Calculated properties

Q: What does r²SCAN+U give for RbFeO2 (Pna21)?
A: The E_form is -1.78 eV atom⁻¹.

Q: What does r²SCAN+rVV10 give for Ir3BSb (P21/m)?
A: The V/N is 14.7 Å³ per atom.

Task: estimate the r²SCAN result for W₃Ni (#2).
Answer: theoretical density 17.42 g/cm3, energy relative to competing phases 52 meV atom⁻¹, cohesion energy 7.11 eV atom⁻¹ and N(E_F) 0.47 per eV per atom

Task: estimate the r²SCAN+rVV10 result for PtN2O7 (Pc).
Answer: V/N 12.9 Å³ per atom

Q: What does r²SCAN give for Na₂Pb (#63)?
A: The E_form is -0.23 eV atom⁻¹.

Task: estimate the r²SCAN result for TiO2-II (Pbcn) (no spin).
Answer: E_form -3.32 eV atom⁻¹
Experiment gives TiO2 (TiO2 type) a formation enthalpy of -945 kJ/mol.

Task: estimate the r²SCAN result for Nb₂V₅Cu₃ (#25).
Answer: net spin moment 0.02 μB per atom

Task: estimate the r²SCAN result for Sr₆CoRuSi (#11).
Answer: V/N 40.8 Å³ per atom